Calculated properties

Compound & Space group & Case & Method & Remark & Result & measured \\
\hline
Cd$_{2}$Hg$_{2}$ZnSe$_{5}$ & Cm & - & HSE & - & mean atomic volume 28 Å3/atom & - \\
gamma′-TiNi$_{3}$ & - & - & PBEsol+DMFT & - & largest lasting magnetic moment of any d shell in the paramagnetic regime 0.074 μ_B; highest instantaneous on-site magnetic moment of the d electrons 1.612 μ_B; mass enhancement factor 1.189 & - \\
CsK$_{2}$Ac$_{3}$Te$_{6}$ & C2/m & - & PET-MAD-S 1.6 (machine-learned potential) & - & mean atomic volume 43 Å3/atom & - \\
SrYScTe4 & P2/m & +2.4% biaxial strain in the (001) plane, other dimensions held & HSE & - & calculated band-gap energy 1.4 eV & - \\
W$_{5}$Nb$_{4}$ & C2/m & - & MACE-MPA-0 (machine-learned potential) & - & formation energy from the elements -0.1 eV per atom & - \\
ordered Mg$_{0.5}$Hg$_{0.5}$S & P3m1 & ε_[1$\bar{1}$00] = +0.75%, uniaxial & r2SCAN+D3(BJ) & - & mean atomic volume 24 Å3/atom & - \\
CaLaNi$_{2}$As$_{2}$ & P$\bar{3}$m1 & - & r²SCAN & - & DOS near E$_{F}$ (about ±0.2 eV) 0.377 states/eV per atom; isotropically averaged Drude plasma energy 3.334 eV; ω$_{p}$ (basal plane) 4.065 eV; Drude plasma frequency for light polarized along c 0.540 eV; direction-averaged resistivity scaling figure of merit (ρ$_{0λ}$) 25.11 10⁻¹⁶ Ω m²; basal-plane ρλ 16.87 10⁻¹⁶ Ω m² & - \\
FeGa$_{2}$Se$_{4}$ & I$\bar{4}$ & - & HSE & - & largest on-site spin moment 3.483 μ_B & - \\
Mn2ZnGaGe2 & Cmcm & - & OFR2 & - & net magnetic moment μ 0.7 μ_B/atom & - \\
SnTaNbS5O & Cm & - & revTPSS & doubtful: it includes the strain energy of another functional's geometry & mixing energy relative to SnTaNbO$_{6}$ and SnTaNbS$_{6}$ in the Cm structure 13.89 meV per atom & - \\
Mg$_{2}$WCu$_{3}$ & P4/mmm & - & HSE & doubtful: it includes the strain energy of another functional's geometry & formation energy from the elements 0.2 eV per atom & - \\
Ga$_{4}$As$_{2}$PSb & I$\bar{4}$ & - & r2SCAN0 & doubtful: it includes the strain energy of another functional's geometry & mixing energy relative to Ga$_{4}$P$_{3}$Sb and Ga$_{4}$As$_{3}$Sb in the I$\bar{4}$2m structure 4.217 meV per atom & - \\
ScHfN$_{2}$ & P4/mmm & - & r²SCAN & - & formation energy from the elements -2.1 eV per atom & - \\
InAl3SbAs3 & P3m1 & -3% biaxial strain in the (10-10) plane & PET-OMat-S (machine-learned potential) & - & strain-induced change in total energy 17.41 meV per atom; avg. in-plane stress (+ = tension) -3.533 GPa & - \\
NaBaAlH6 & F-43m & - & DFT-LDA & - & calculated direct gap E$_{g}$,dir 2.506 eV & - \\
Ti3STe5 & P3m1 & on the lattice of Zr3STe5 & SCAN+rVV10 & - & calculated band-gap energy 0.0 eV & - \\
SrAl2P2 & R-3m & - & OFR2 & doubtful: the gap is so narrow that the bands may be inverted & m$_{h}$* (harmonic average over directions) 0.215 m_0 & - \\
Sc$_{2}$ZrPdPt$_{2}$ & C2/c & - & GGA-PBEsol & - & DOS near E$_{F}$ (about ±0.4 eV) 0.526 states/eV per atom & - \\
ordered TiS$_{1.25}$Te$_{0.75}$ & P3m1 & ε_[11$\bar{2}$0] = +1.2%, uniaxial & DFT-LDA & - & DOS near E$_{F}$ (about ±0.4 eV) 0.543 states/eV per atom; strain-induced change in total energy 0.945 meV per atom; applied uniaxial stress (σ > 0 for tension) 1.123 GPa & - \\
H & Pa-3 & at 2 GPa & HSE06+D3 & doubtful: two programs disagree under rVV10 & calculated band-gap energy 10.2 eV & H2 (solid, P63/mmc) at ambient pressure: optical gap = 11.1 eV (solid hydrogen, absorption edge, approximate) \\
LaHgHfAs3 & P21/m & - & GGA-PBEsol & - & mean atomic volume 22 Å3/atom & - \\
LaIrH$_{6}$ & R$\bar{3}$m & - & r²SCAN & - & m$_{h}$* (harmonic average over directions) 0.468 m_0 & - \\
Ba$_{2}$C$_{2}$Te & C2/m & - & GGA-PBEsol & - & bulk elastic modulus 35 GPa & - \\
Ti$_{3}$S$_{2}$Te$_{4}$ & P3m1 & at 6 GPa & r2SCAN+rVV10 & without LO-TO splitting & ω$_{max}$(Γ) 358 cm^-1 & - \\